Simulation summary

GaSb (No. 166), 2 GPa | GGA-PBEsol | average volume per atom 22.2 Å³ per atom
RuRh (No. 5) | PET-OMAD-S (machine-learned potential) | average volume per atom 13.4 Å³ per atom